Simulation summary

With TASK, we obtain for In on Hf's site near the interface of amorphous HfO2 on amorphous In3GaZn2O8 (2.1 Å into the amorphous HfO2 from interface 1, at a site bonded to 8 O) (remark: one site in one model; a metastable level in HSE06; involves a charge at which the stack's own anions bond to each other; the same calculation in HSE06 missed its lab check) a +1/0 CTL referenced to the VBM of amorphous In$_3$GaZn$_2$O$_8$ of 0.04 eV.

With HSE06 hybrid DFT, we obtain for C_O point defect close to the interface of amorphous Al$_2$O$_3$ on amorphous In$_3$GaZn$_2$O$_8$ (z = 5.3 Å into amorphous In$_3$GaZn$_2$O$_8$, with z = 0 at interface 1) (remark: one site in one model; one charge is only metastable; includes a wider rearrangement of the stack; an unsure charge correction; this method missed its lab check) a +6/+5 CTL referenced to the VBM of amorphous In$_3$GaZn$_2$O$_8$ of 5.21 eV.